Simulation summary

Formula & Symmetry & Functional & Remark & Enthalpy of mixing ΔH_mix from the P312 end members PtSnMoS6 and PtSnWS6 [meV per atom] \\
\hline
MoPt2S12Sn2W & #5 & PET-OMat-S (machine-learned potential) & doubtful: it includes the strain energy of another functional's geometry & -0.932 \\